DFT results

| Formula | Method | Remark | Result |
|---|---|---|---|
| 1L-MoSeS/1L-ZrS2 | HSE06 with r²SCAN's spin-orbit shift | - | calculated lower sheet's gap 1.981 eV; calculated upper sheet's gap 1.938 eV |
| cubic ZrRh3(111) on hexagonal Ti2AlC(0001) | r²SCAN+rVV10 | - | work of separation 5.32 J/m²; shortest distance across 2.54 Å; contact potential -0.17 eV |
| tetragonal MoSi2(110) on L21 Co2MnAl(111) | r²SCAN+rVV10 | - | work of separation 4.50 J/m²; shortest distance across 2.15 Å; contact potential -0.04 eV |
| P4/mmm TiAl(110) on Pnma CaZrO3(010) | r²SCAN+rVV10 | - | shortest distance across 1.96 Å; interface dipole 1.41 eV |
| Ru(0001)–MgSiN2(100) (β-NaFeO2 structure) interface | r²SCAN+rVV10 with HSE06 band edges | - | electron barrier 3.13 eV |
| 1L-PtSTe/1L-HfSe2 | r²SCAN+rVV10 with HSE06 band edges | - | electron barrier from the lower sheet into the upper 0.875 eV |
| I4/mmm Ba4As2O(001) on Ia-3 Gd2O3(110) | r²SCAN+rVV10 with HSE06 band edges | 4f levels left out | valence offset (film less substrate) 3.01 eV; conduction offset (film less substrate) -1.25 eV |
| hexagonal Hf3Al3C5(0001) on β-Ag2MoO4(111) | r²SCAN+rVV10 | this method failed a lab check: work of separation | work of separation 2.82 J/m² |